Simulation summary

formula; space group; system; method; result
Ca2Fe2O7; Fd-3m; -; r²SCAN; magnetic moment 0.5 Bohr magnetons per atom
KNbF6; Fm-3m; -; r²SCAN; magnetic moment 0.0 Bohr magnetons per atom
GeReO4; C2/m; -; r²SCAN; "shear modulus G 133 GPa; elastic modulus (E) 336 GPa"
Zr3VPd4Pb4; P-43m; (311) surface; r²SCAN; surface energy γ 1.4 J/m²
Ca2FeSbO6; P21/c; -; DFT (r²SCAN); r²SCAN bandgap before the G₀W₀ correction 1.70 eV
ZrNb2MnFe4; R3m; (0001) facet; r²SCAN; surface energy γ 2.4 J/m²
Zr5Pb3O; P63/mcm; (10-12) facet; r²SCAN; workfunction 3.9 eV
MgSn5N4; P2/m; -; r²SCAN+rVV10; magnetic moment 0.0 Bohr magnetons per atom
CsZnSb; P63/mmc; -; r²SCAN; electronic dielectric permittivity ε_el (r2SCAN meta-GGA) 9.32
YRhS3; Pnma; -; r²SCAN+rVV10; magnetic moment 0.0 Bohr magnetons per atom
CoRhBi2; Pmm2; -; r²SCAN+rVV10; "highest magnetic moment on any atom 1.82 Bohr magnetons; magnetisation μ_0M 0.24 T; Fermi-level spin polarization magnitude 26 %; ferromagnetic stabilization energy relative to the lowest competing magnetic order 11 meV per magnetic atom"
AlBO3; P21/c; -; derived from r²SCAN and from diffusion Monte Carlo on cohesion (with LDA's fixed nodes); DMC cohesive energy density 0.858 eV/Å³